DFT results

We ran r2SCAN ΔSCF on an N atom (bonded to 6 Ti at 2.10 to 2.20 Å; 2.9 Å from the defect's centre; 4.3 Å into the electrode from the electrode's outer plane) at O on N's site (4.3 Å into the electrode from the electrode's outer plane) in a stack of stack of ZrO$_2$ (monoclinic, (010) orientation) between TiN(001) electrodes with its oxygen content raised by 5.5 atoms/nm² (remark: atoms' shifts narrowly missed their lab check; one small model of the interface) and found that its Fermi-level-referenced N 1s binding energy (calibrated with one measured line) is 397.13 eV and its N 1s core-level shift relative to the mean binding energy inside the defect-free electrode is -0.05 eV. We ran r2SCAN+rVV10//rev-vdW-DF2 on the formation of MoCl$_4$* and OH* from Mo(OH)Cl$_4$* on (10-11)-oriented hexagonal MoSi$_2$ with a terminating Si layer (remark: the same calculation in rev-vdW-DF2 missed its lab check; the surface itself rearranges) and found that its activation energy (E$_a$) relative to the adsorbed reactant state is 0.77 eV. We ran r2SCAN+rVV10//rev-vdW-DF2 on AlH(CH$_3$)$_2$I* → AlH(CH$_3$)$_2$* + I* on the Al-terminated Al$_3$Ta(110) surface (remark: this method puts whole depositions too far uphill) and found that its ΔE$_{rxn}$ (species adsorbed separately) is -0.52 eV. We ran r2SCAN+rVV10 on single Ta atom on freestanding 1H-WSe$_2$ monolayer with two adjacent Se column vacancies (four Se atoms missing) (at the site where it adsorbs) (remark: this method missed its lab check) and found that its vertical distance from the sheet midplane is 1.62 angstrom. When an isolated pair of neutral V and Sr atoms (lowest electronic state found, the interaction energy over the bare nuclei's repulsion) is calculated with scalar-relativistic r2SCAN (remark: not checked against measurements; r2SCAN's free V atom has a configuration that isn't the lowest in CCSD(T)), the Coulomb screening function at an internuclear distance of 0.9 Å is 0.0139, the Coulomb screening function at an internuclear distance of 1 Å is 0.00984, the Coulomb screening function at an internuclear distance of 1.1 Å is 0.00695, the Coulomb screening function at an internuclear distance of 1.2 Å is 0.00495, the Coulomb screening function at an internuclear distance of 1.3 Å is 0.00352 and the Coulomb screening function at an internuclear distance of 1.4 Å is 0.00248. We ran r2SCAN-D4//PBE0-D3(BJ) on the gas-phase reaction MgMeCl → MgCl + Me (remark: not checked against measurements) and found that its DH_298 (bond dissociation enthalpy) is 242.9 kJ mol⁻¹. When the gas-phase dissociation GaMe2(OtBu) → GaMe(OtBu) + CH3 is calculated with PBE0-D3(BJ)//ωB97X-D3(BJ) (remark: not checked against measurements), the energy required to break the bond at T = 0 K is 3.04 eV. We ran DFT (PBEsol) on the polar o-phase of HfO$_2$ (Pca2₁) (in-plane lattice fixed to the polar phase's (101) plane at -3% biaxial strain, most stable orientation of this phase) (remark: not checked against measurements) and found that its smallest pseudocubic lattice constant is 4.867 angstrom, its intermediate-length cell edge in the pseudocubic setting is 5.035 angstrom and its length of the longest pseudocubic cell edge is 5.230 angstrom. When an O atom (bonded to 2 In and 2 Zn; 3.34 Å from the defect) at interstitial H (charge -1; as H on metal; nearest metals Zn at 1.8 Å, In at 1.9 Å, Zn at 3.0 Å, Zn at 3.1 Å and In at 3.2 Å) in amorphous mixed oxide of indium, gallium and zinc in the atomic proportions 4:2:3 is calculated with HSE06 on r2SCAN geometries (remark: such values missed their lab check; a learned potential made the glass; usually not the lowest form at this charge), the ¹⁷O C_Q is 1.97 MHz. When one bromine atom captured by a single vacancy in tungsten (W) (Im-3m) (Br coordinated by 14 W, vacancy formation energy included, Br from HBr releasing H$_2$) is calculated with r2SCAN meta-GGA (remark: not checked against measurements), the energy of solution ΔE$_{sol}$ (ZPE not included) is 5.51 eV and the heat of solution with zero-point correction is 5.49 eV. We ran r2SCAN+rVV10//rev-vdW-DF2 on CH3CHC(O)CHCCHCHC adsorbed on Ru(0001) (remark: the same calculation in rev-vdW-DF2 missed its lab check) and found that its formation energy (gas-phase references: CH$_4$, H$_2$O, H$_2$) is 6.94 eV. When bis(tert-butylimido)bis(dimethylamido)molybdenum adsorbed on a full inhibitor layer of acetylacetone (enol) (bound by Hacac + OH* → C5H7O2* + H2O; 3.6 per nm²) on amorphous Al2O3 with 7.2 OH per nm² (1.11 nm² cell, gas at 10 Pa) is calculated with transition-state theory on rev-vdW-DF2//r2SCAN+rVV10 (remark: not checked against measurements; crowded by its periodic images; one patch of a glass that a learned potential made; the slab has a lower form; with estimated vibrations), the common logarithm of the fraction of sites occupied by the intact molecule at equilibrium at 250 °C, disregarding reactions is -9.4. When a Hf atom (bonded to 6 O at 2.06 to 2.59 Å and 1 Si at 2.68 Å; 1.7 Å from the defect's centre; 1.2 Å into the orthorhombic Hf0.5Zr0.5O2 from the interface) at an O vacancy (charge -2; 0.3 Å into the orthorhombic Hf0.5Zr0.5O2 from the interface) in a stack of o-Hf$_{0.5}$Zr$_{0.5}$O$_2$(100)/a-SiO$_2$ heterostructure is calculated with r2SCAN ΔSCF on HSE06 geometries (remark: atoms' shifts narrowly missed their lab check; one small model of the interface; the alloy is an ordered stand-in; the frozen core made Hf's shifts 21% too large in test molecules), the Hf 4f core-level shift (CLS) referenced to the same atom in the defect-free cell is -1.81 eV. When the reaction CH3Cl* → CH3* + Cl* on Si-terminated PtSi(011) (axes b < a < c) is calculated with RPBE//rev-vdW-DF2 (remark: not checked against measurements), the ΔE$_{rxn}$ (species adsorbed separately) is -2.67 eV. We ran ωB97M-V//r2SCAN+rVV10 with a CCSD(T) cluster correction on the etch step (*O)2SiF(OH) + HCl(g) → (*O)2SiClF + H2O(g) (HCl replacing OH) on OH-covered amorphous SiO$_2$ (4.1 nm⁻²) (Si site with initial d(Si–F) = 1.59 Å and d(Si–O) = 1.59, 1.61, 1.63 Å, 1.45 nm² supercell) (remark: not checked against measurements; one patch of a glass that a learned potential made; one site of one small amorphous model; the reference surface relaxed to a lower form; the surface is metastable, as it has a lower form) and found that its ΔE$_{ads}$ before reaction (negative if bound) is -0.30 eV, its overall reaction energy, separated reactants to separated products is 0.33 eV, its E(adsorbed products) − E(separated reactants) is -0.19 eV and its energy to desorb the gaseous product is 0.52 eV. We ran PBEsol on HSE06 geometries on interstitial Ni ($\mathrm{Ni_{i}}$) in 4H-silicon carbide (4H polytype, charge state +2, S = 1, approximate C_3v symmetry) and found that its combined contribution of all carbon atoms to the net spin magnetisation is 0.73 electrons, its combined contribution of all nickel atoms to the net spin magnetisation is 0.99 electrons and its combined contribution of all silicon atoms to the net spin magnetisation is 0.28 electrons. When an O atom (bonded to 1 In and 2 Zn; 3.00 Å from the defect) at an O vacancy (charge +2; the missing O was bonded to 1 In and 2 Ga; nearest metals Ga at 1.9 Å, Ga at 2.0 Å, In at 2.6 Å, In at 3.0 Å and Zn at 3.5 Å) in amorphous InGaZnO4 of low density (5.24 g/cm³) is calculated with r2SCAN meta-GGA (remark: not checked against measurements; a learned potential made the glass; without the cell's charged background, about 0.2 eV higher per unit of positive charge; with the core hole its sign may differ), the ΔE$_B$(O 1s, initial state) with respect to the pristine-film O average is 0.06 eV and the O 1s binding energy shift without final-state effects, relative to the same atom in the absence of the defect is 0.28 eV. We ran CCSD(T)//ωB97X-D3(BJ) on the gas-phase dissociative electron attachment e⁻ + ZrCpCl2 → ZrCpCl⁻ + Cl (remark: not checked against measurements; a ground state's spin is unsure) and found that its thermodynamic threshold energy at 0 K is 4.36 eV. When K adatom on free-standing monolayer 2H-WSe$_2$ is calculated with r2SCAN+rVV10+SOC (remark: depends on the cell's size; such values missed their lab check), the trap level E$_t$ − E$_v$ (0/−) is 1.90 eV, the trap depth E$_c$ − E$_t$ (0/−) is -0.49 eV and the ε(0/-1) − E$_{vac}$ is -3.19 eV. When gaseous i-C4H10 (name: isobutane) is calculated with ωB97M-V//ωB97X-D3(BJ), the vertical ionization potential is 11.36 eV and the ionization energy (adiabatic) is 10.23 eV. When In in place of one Si atom in the top plane of the Ni/Si-terminated NiSi(111) surface (axes b < a < c) is calculated with BEEF-vdW on rescaled rev-vdW-DF2 geometries (remark: the same calculation in rev-vdW-DF2 missed its lab check on pure metals), the substitution energy of In for Si (In referenced to gas-phase InH$_3$ minus 3/2 H$_2$, Si to solid Si) is -2.06 eV and the segregation energy E$_{seg}$ with respect to the same type of site at a depth of 4.9 Å (negative if this site is favoured) is -1.35 eV. When a single Ga atom inserted into an amorphous SiCN:H network with 39 at.% H (E$_F$ = E$_{CBM}$ − E$_g$/2) is calculated with DD-PBE0 on r2SCAN geometries (remark: not checked against measurements; the glass is a bond-switching model), the thermodynamically stable charge state is 1 e. When an O atom (bonded to 2 Si at 1.63 to 1.64 Å with an angle of 138°; 3.4 Å from the defect's centre; 0.1 Å into the Si from the interface) at a Si dangling bond (backed by three Si, a centre of the Pb family) (charge -1; 1.1 Å into the Si from the interface) in a stack of atomistic model 4 of SiO$_2$ on the (001) surface of silicon is calculated with HSE06 hybrid DFT (remark: one small model of the interface), the q_O (IAO, ground state) is -0.89 e. We ran B2GP-PLYP-D3(BJ)//ωB97X-D3(BJ) on the gas-phase electron-impact dissociative ionization e + AlH(OSiH$_3$) → Al(OSiH$_3$)⁺ + H + 2e (remark: not checked against measurements) and found that its thermodynamic threshold energy at 0 K is 10.19 eV.